Calculations on TaNiB in P2_1/m with r²SCAN yield a Drude plasma energy ħΩ_p of 1.98 eV, an rms electron group velocity at EF of 2.38 ×10⁵ m/s, a product of electrical resistivity ρ and carrier mean free path λ of 32.2 ×10⁻¹⁶ Ω m², a smallest intraband plasma frequency of 1.46 eV, a Drude plasma energy (maximum over directions) of 2.63 eV and a resistivity scaling figure of merit ρλ for the best axis of 20.2 ×10⁻¹⁶ Ω m².

Calculations on Nb12RhPt3 in Pmmm with r²SCAN yield a Drude plasma energy ħΩ_p of 2.32 eV, an rms electron group velocity at EF of 1.81 ×10⁵ m/s, a product of electrical resistivity ρ and carrier mean free path λ of 18.9 ×10⁻¹⁶ Ω m², a smallest intraband plasma frequency of 2.20 eV, a Drude plasma energy (maximum over directions) of 2.39 eV and a resistivity scaling figure of merit ρλ for the best axis of 17.8 ×10⁻¹⁶ Ω m².

With r2SCAN+rVV10, we obtain for rock-salt SnSb in Fm-3m a Drude plasma energy ħΩ_p of 8.76 eV, an rms electron group velocity at EF of 14.6 ×10⁵ m/s and a product of electrical resistivity ρ and carrier mean free path λ of 9.84 ×10⁻¹⁶ Ω m².

Calculations on BaCr2As2 in I4/mmm with r²SCAN yield a Drude plasma energy ħΩ_p of 3.07 eV, an rms electron group velocity at EF of 3.81 ×10⁵ m/s, a product of electrical resistivity ρ and carrier mean free path λ of 20.5 ×10⁻¹⁶ Ω m², a smallest intraband plasma frequency of 1.92 eV, a Drude plasma energy (maximum over directions) of 3.50 eV and a resistivity scaling figure of merit ρλ for the best axis of 15.4 ×10⁻¹⁶ Ω m².

Calculations on HfNbZn6 in P4/mmm with r²SCAN yield a Drude plasma energy ħΩ_p of 4.08 eV, an rms electron group velocity at EF of 4.69 ×10⁵ m/s, a product of electrical resistivity ρ and carrier mean free path λ of 15.0 ×10⁻¹⁶ Ω m², a smallest intraband plasma frequency of 3.60 eV, a Drude plasma energy (maximum over directions) of 4.29 eV and a resistivity scaling figure of merit ρλ for the best axis of 13.3 ×10⁻¹⁶ Ω m².

Calculations on La4As3F in Cmmm with r2SCAN+rVV10 yield a Drude plasma energy ħΩ_p of 3.10 eV, an rms electron group velocity at EF of 4.83 ×10⁵ m/s, a product of electrical resistivity ρ and carrier mean free path λ of 26.4 ×10⁻¹⁶ Ω m², a smallest intraband plasma frequency of 2.95 eV, a Drude plasma energy (maximum over directions) of 3.25 eV and a resistivity scaling figure of merit ρλ for the best axis of 24.7 ×10⁻¹⁶ Ω m².

With r²SCAN, we obtain for hcp Re in P6_3/mmc a Drude plasma energy ħΩ_p of 7.27 eV, an rms electron group velocity at EF of 6.49 ×10⁵ m/s, a product of electrical resistivity ρ and carrier mean free path λ of 6.50 ×10⁻¹⁶ Ω m², a smallest intraband plasma frequency of 6.98 eV, a Drude plasma energy (maximum over directions) of 7.82 eV and a resistivity scaling figure of merit ρλ for the best axis of 5.71 ×10⁻¹⁶ Ω m².

With r²SCAN, we obtain for LaY4Al in P4/mmm a Drude plasma energy ħΩ_p of 2.31 eV, an rms electron group velocity at EF of 3.01 ×10⁵ m/s, a product of electrical resistivity ρ and carrier mean free path λ of 30.3 ×10⁻¹⁶ Ω m², a smallest intraband plasma frequency of 1.39 eV, a Drude plasma energy (maximum over directions) of 2.65 eV and a resistivity scaling figure of merit ρλ for the best axis of 23.7 ×10⁻¹⁶ Ω m².

Calculations on Y3Mg3CuSn2 in P-62m with r²SCAN yield a Drude plasma energy ħΩ_p of 1.45 eV, an rms electron group velocity at EF of 2.58 ×10⁵ m/s, a product of electrical resistivity ρ and carrier mean free path λ of 65.8 ×10⁻¹⁶ Ω m², a smallest intraband plasma frequency of 1.24 eV, a Drude plasma energy (maximum over directions) of 1.79 eV and a resistivity scaling figure of merit ρλ for the best axis of 48.4 ×10⁻¹⁶ Ω m².

With r²SCAN, we obtain for Zr3Pd3Zn2 in P63/mcm a Drude plasma energy ħΩ_p of 3.24 eV, an rms electron group velocity at EF of 2.82 ×10⁵ m/s, a product of electrical resistivity ρ and carrier mean free path λ of 14.5 ×10⁻¹⁶ Ω m², a smallest intraband plasma frequency of 2.87 eV, a Drude plasma energy (maximum over directions) of 3.89 eV and a resistivity scaling figure of merit ρλ for the best axis of 10.2 ×10⁻¹⁶ Ω m².

With r²SCAN, we obtain for CeCdSn2 in P4/mmm a Drude plasma energy ħΩ_p of 4.94 eV, an rms electron group velocity at EF of 5.97 ×10⁵ m/s, a product of electrical resistivity ρ and carrier mean free path λ of 13.8 ×10⁻¹⁶ Ω m², a smallest intraband plasma frequency of 4.90 eV, a Drude plasma energy (maximum over directions) of 5.03 eV and a resistivity scaling figure of merit ρλ for the best axis of 13.2 ×10⁻¹⁶ Ω m².

Calculations on WNiRh6 in C2/m with r²SCAN yield a Drude plasma energy ħΩ_p of 4.47 eV, an rms electron group velocity at EF of 3.02 ×10⁵ m/s, a product of electrical resistivity ρ and carrier mean free path λ of 8.24 ×10⁻¹⁶ Ω m², a smallest intraband plasma frequency of 4.31 eV, a Drude plasma energy (maximum over directions) of 4.70 eV and a resistivity scaling figure of merit ρλ for the best axis of 7.53 ×10⁻¹⁶ Ω m².

With r2SCAN+rVV10, we obtain for La4AsP2Te in P2/m a Drude plasma energy ħΩ_p of 3.25 eV, an rms electron group velocity at EF of 6.74 ×10⁵ m/s, a product of electrical resistivity ρ and carrier mean free path λ of 31.5 ×10⁻¹⁶ Ω m², a smallest intraband plasma frequency of 3.15 eV, a Drude plasma energy (maximum over directions) of 3.39 eV and a resistivity scaling figure of merit ρλ for the best axis of 29.5 ×10⁻¹⁶ Ω m².

With r²SCAN, we obtain for La2Ge in Pnma a Drude plasma energy ħΩ_p of 1.82 eV, an rms electron group velocity at EF of 2.47 ×10⁵ m/s, a product of electrical resistivity ρ and carrier mean free path λ of 38.3 ×10⁻¹⁶ Ω m², a smallest intraband plasma frequency of 1.26 eV, a Drude plasma energy (maximum over directions) of 2.25 eV and a resistivity scaling figure of merit ρλ for the best axis of 25.3 ×10⁻¹⁶ Ω m².

Calculations on MgPt6Ge in P4/mmm with r²SCAN yield a Drude plasma energy ħΩ_p of 4.33 eV, an rms electron group velocity at EF of 4.08 ×10⁵ m/s, a product of electrical resistivity ρ and carrier mean free path λ of 11.3 ×10⁻¹⁶ Ω m², a smallest intraband plasma frequency of 4.30 eV, a Drude plasma energy (maximum over directions) of 4.40 eV and a resistivity scaling figure of merit ρλ for the best axis of 10.9 ×10⁻¹⁶ Ω m².

With r²SCAN, we obtain for Mg6Pd10Cu in P-31m a Drude plasma energy ħΩ_p of 4.81 eV, an rms electron group velocity at EF of 6.62 ×10⁵ m/s, a product of electrical resistivity ρ and carrier mean free path λ of 15.7 ×10⁻¹⁶ Ω m², a smallest intraband plasma frequency of 4.48 eV, a Drude plasma energy (maximum over directions) of 4.96 eV and a resistivity scaling figure of merit ρλ for the best axis of 15.2 ×10⁻¹⁶ Ω m².

Calculations on La3ZnN in P4/mbm with r2SCAN+rVV10 yield a Drude plasma energy ħΩ_p of 3.64 eV, an rms electron group velocity at EF of 3.97 ×10⁵ m/s, a product of electrical resistivity ρ and carrier mean free path λ of 15.7 ×10⁻¹⁶ Ω m², a smallest intraband plasma frequency of 3.13 eV, a Drude plasma energy (maximum over directions) of 4.47 eV and a resistivity scaling figure of merit ρλ for the best axis of 11.0 ×10⁻¹⁶ Ω m².

With r²SCAN, we obtain for Ca5Si7 in P-62m a Drude plasma energy ħΩ_p of 2.54 eV, an rms electron group velocity at EF of 4.80 ×10⁵ m/s, a product of electrical resistivity ρ and carrier mean free path λ of 37.6 ×10⁻¹⁶ Ω m², a smallest intraband plasma frequency of 1.22 eV, a Drude plasma energy (maximum over directions) of 4.04 eV and a resistivity scaling figure of merit ρλ for the best axis of 15.3 ×10⁻¹⁶ Ω m².

With r2SCAN+U, we obtain for Pu3Br3Cl4 in I-43d a Drude plasma energy ħΩ_p of 0.31 eV, an rms electron group velocity at EF of 0.26 ×10⁵ m/s, a product of electrical resistivity ρ and carrier mean free path λ of 149 ×10⁻¹⁶ Ω m² and a spin polarization P of the electric current of 100 %.

With r²SCAN, we obtain for Zr2Rh3Si in R-3m a Drude plasma energy ħΩ_p of 4.46 eV, an rms electron group velocity at EF of 4.81 ×10⁵ m/s, a product of electrical resistivity ρ and carrier mean free path λ of 12.7 ×10⁻¹⁶ Ω m², a smallest intraband plasma frequency of 3.66 eV, a Drude plasma energy (maximum over directions) of 5.74 eV and a resistivity scaling figure of merit ρλ for the best axis of 8.39 ×10⁻¹⁶ Ω m².

With r²SCAN, we obtain for HoPt2Si in Pnma a Drude plasma energy ħΩ_p of 2.93 eV, an rms electron group velocity at EF of 3.94 ×10⁵ m/s, a product of electrical resistivity ρ and carrier mean free path λ of 24.1 ×10⁻¹⁶ Ω m², a smallest intraband plasma frequency of 2.37 eV, a Drude plasma energy (maximum over directions) of 3.23 eV and a resistivity scaling figure of merit ρλ for the best axis of 20.6 ×10⁻¹⁶ Ω m².

With r²SCAN, we obtain for La2ZrNi9 in R-3m a Drude plasma energy ħΩ_p of 2.45 eV, an rms electron group velocity at EF of 2.17 ×10⁵ m/s, a product of electrical resistivity ρ and carrier mean free path λ of 19.0 ×10⁻¹⁶ Ω m², a smallest intraband plasma frequency of 2.43 eV, a Drude plasma energy (maximum over directions) of 2.47 eV and a resistivity scaling figure of merit ρλ for the best axis of 18.7 ×10⁻¹⁶ Ω m².

Calculations on Hf3Ir2Au3 in P-62m with r²SCAN yield a Drude plasma energy ħΩ_p of 3.48 eV, an rms electron group velocity at EF of 4.27 ×10⁵ m/s, a product of electrical resistivity ρ and carrier mean free path λ of 19.0 ×10⁻¹⁶ Ω m², a smallest intraband plasma frequency of 2.99 eV, a Drude plasma energy (maximum over directions) of 3.70 eV and a resistivity scaling figure of merit ρλ for the best axis of 16.9 ×10⁻¹⁶ Ω m².

Calculations on Ca3CuZn3 in C2/m with r²SCAN yield a Drude plasma energy ħΩ_p of 3.55 eV, an rms electron group velocity at EF of 4.11 ×10⁵ m/s, a product of electrical resistivity ρ and carrier mean free path λ of 17.7 ×10⁻¹⁶ Ω m², a smallest intraband plasma frequency of 2.39 eV, a Drude plasma energy (maximum over directions) of 4.35 eV and a resistivity scaling figure of merit ρλ for the best axis of 12.8 ×10⁻¹⁶ Ω m².